Computed values

H-Si(111) surface with each top Si atom singly terminated, etch step (*Si)3Si(OH) + HF(g) → (*Si)2SiF(OH) + *SiH (HF breaking the Si-Si back bond), 1.15 nm² cell | r²SCAN+rVV10 | Si-F distance at the transition state (a bond that the reaction forms): 2.11 Å | Si-H distance at the transition state (a bond that the reaction forms): 1.68 Å | scissile F–H bond length in the transition structure: 1.35 Å | scissile Si–Si bond length in the transition-state geometry: 2.70 Å | TS imag. freq. (lower limit): 805 cm⁻¹
α-cristobalite SiO2(101) with 4.9 single silanols per nm², etch step (*O)3SiF + HF(g) + H2O(g) → (*O)2SiF2 + *OH + H2O(g) (HF breaking the Si-O back bond, with H2O as the proton's relay; biaxially strained by +4%), 1.76 nm² cell | r²SCAN+rVV10 | r(Si-F) at the TS, bond formed: 1.69 Å | O-H distance at the transition state (a bond that the reaction forms, shorter of two): 1.01 Å | O-H distance at the transition state (a bond that the reaction forms, longer of two): 2.04 Å | r(F-H) at the TS, bond broken: 1.54 Å | r(O-H) at the TS, bond broken: 0.99 Å | r(Si-O) at the TS, bond broken: 1.74 Å
β-Si3N4(0001) with 6.0 NH2 and 6.0 NH per nm², etch step (*N)2SiF2 + HF(g) → (*N)SiF3 + *NH (HF breaking the Si-N back bond; once the site has reacted with 1 HF; the site also has a dative bond to *NH2), 1.50 nm² cell | r²SCAN+rVV10 | r(Si-F) at the TS, bond formed: 2.41 Å | r(N-H) at the TS, bond formed: 1.36 Å | r(F-H) at the TS, bond broken: 1.12 Å | r(Si-N) at the TS, bond broken: 1.98 Å | lower-bound estimate of the imaginary harmonic frequency at the transition state: 493 cm⁻¹
Si0.5Ge0.5(100)-(2×1), with one H on each dimer atom, etch step (*Ge)(*Si)SiF2 + HF(g) → (*Ge)SiF3 + *SiH (HF breaking the Si-Si back bond; once the site has reacted with 1 HF), at the Si that starts bonded to F at 1.60, F at 1.61, Si at 2.35 and Ge at 2.39 Å, whose 2.35 Å bond breaks, 1.22 nm² cell | r²SCAN+rVV10 (remark: one random arrangement of the alloy) | Si-F distance at the transition state (a bond that the reaction forms): 1.84 Å | Si-H distance at the transition state (a bond that the reaction forms): 1.82 Å | scissile F–H bond length in the transition structure: 1.15 Å | scissile Si–Si bond length in the transition-state geometry: 2.74 Å | TS imag. freq. (lower limit): 804 cm⁻¹